Calculated properties

r²SCAN gives Ba2 Cu1 Ge1 Si2 (Fmmm, orthorhombic) a density of states within about 0.4 eV of the Fermi level of 0.300 states/eV per atom.
AM05 gives Bi1 Pd6 Y1 (P4/mmm, tetragonal) a density of states within about 0.4 eV of the Fermi level of 0.432 states/eV per atom.
r2SCAN-L gives Sc5BiTe4 (Immm) a density of states within about 0.4 eV of the Fermi level of 0.791 states/eV per atom.
GGA-PBEsol predicts that a neutral O interstitial (O_{i}) in P5 Sc1 Y4 (I4/m, tetragonal) (30-atom cell) has a density of states within about 0.4 eV of the Fermi level of 0.138 states/eV per atom.
HSE predicts that Ba7 Bi2 La1 Se4 (P1, triclinic) (middle pair) has a density of states within about 0.4 eV of the Fermi level of 0.580 states/eV per atom.
GGA-PBEsol predicts that a neutral Pt vacancy (V_{Pt}) (next to 4 Pt and 8 Zn) in Pt5 Rh1 Zn6 (P2/m, monoclinic) (24-atom cell) has a density of states within about 0.4 eV of the Fermi level of 0.284 states/eV per atom.
vdW-DF2 gives an In-for-Si substitution (In_{Si}) (site 1 of 6) in ordered Si1.5Ge0.5C (P1, triclinic) (1 in 12) a density of states within about 0.4 eV of the Fermi level of 0.094 states/eV per atom.
r2SCAN+rVV10+SOC predicts that Ca2 Ir1 Pt3 Si4 (C222, orthorhombic) has a density of states within about 0.4 eV of the Fermi level of 0.338 states/eV per atom.
GGA-PBEsol gives a neutral Ca vacancy (V_{Ca}) (next to 8 Ca and 6 In) in Ca4 In3 (R-3, rhombohedral) (28-atom cell) a density of states within about 0.4 eV of the Fermi level of 0.573 states/eV per atom.
r2SCAN+D3(BJ) predicts that Ir3 La2 Rh1 Si4 (C222, orthorhombic) has a density of states within about 0.4 eV of the Fermi level of 0.382 states/eV per atom.
HSE predicts that cupric oxide (P4_2/mmc, tetragonal) (remark: doubtful: a missing or small moment may come from starting with too little spin, or none) has a density of states within about 0.4 eV of the Fermi level of 0.386 states/eV per atom.
AM05 predicts that Au6 Mg1 Zr1 (C2/m, monoclinic) has a density of states within about 0.4 eV of the Fermi level of 0.368 states/eV per atom.
r2SCAN+SOC predicts that a neutral Ir-on-Al antisite (site 2 of 2) in Ir5GaAl4 (P4/mmm) (40-atom cell) has a density of states within about 0.4 eV of the Fermi level of 0.368 states/eV per atom.
r²SCAN gives Sc2Hf3ZrAl6 (Imm2) a density of states within about 0.4 eV of the Fermi level of 0.702 states/eV per atom and an energy of mixing from ScZr2Al3 and ScHf2Al3 in the Imma structure of 2.942 meV/atom.
HSE predicts that a neutral Fe vacancy in Fe2Pt3Ni3 (I4122) (32-atom cell) has a density of states within about 0.4 eV of the Fermi level of 0.222 states/eV per atom, a spin polarisation near the Fermi level of -11.74 %, a net spin moment of the cell of 40.58 μB and a largest spin moment on one atom of 3.663 μB.
GGA-PBEsol gives In5 Rh1 Sc1 (P4/mmm, tetragonal) a density of states within about 0.4 eV of the Fermi level of 0.353 states/eV per atom.
r²SCAN predicts that an Ag-for-Pt substitution (Ag_{Pt}) (site 4 of 4) in Cu1 Pt9 Sn2 (P4/mmm, tetragonal) (1 in 18) has a density of states within about 0.4 eV of the Fermi level of 0.661 states/eV per atom.
r²SCAN predicts that Cu1 Sb1 Sr1 (P4/nmm, tetragonal) has a density of states within about 0.4 eV of the Fermi level of 0.120 states/eV per atom.
HSE12 gives a neutral La vacancy (V_{La}) in Ga1 La1 N1 Pd1 (P4/nmm, tetragonal) (32-atom cell) a density of states within about 0.4 eV of the Fermi level of 0.219 states/eV per atom.
GGA-PBEsol predicts that a neutral Ag antisite on the Se site (Ag_{Se}) in Ag1 S2 Se1 Y4 (P2/m, monoclinic) (32-atom cell) has a density of states within about 0.4 eV of the Fermi level of 0.529 states/eV per atom.
r2SCAN+rVV10 predicts that a neutral N interstitial (N_{i}) in Co2 Hf1 P2 (P-3m1, trigonal) (30-atom cell) has a density of states within about 0.4 eV of the Fermi level of 0.587 states/eV per atom.
LDA predicts that C3 Ge2 Si3 (Amm2, orthorhombic) has a density of states within about 0.4 eV of the Fermi level of 0.121 states/eV per atom.
HSE predicts that an Au-for-Ag substitution (Au_{Ag}) in Ag1 Cu2 Sb1 Se4 (I-42m, tetragonal) (1 in 4) has a density of states within about 0.4 eV of the Fermi level of 0.039 states/eV per atom.
AM05 gives TiFe4Zn (F-43m) (remark: doubtful) a density of states within about 0.4 eV of the Fermi level of 0.882 states/eV per atom, a spin polarisation near the Fermi level of -8.53 % and a largest spin moment on one atom of 1.736 μB.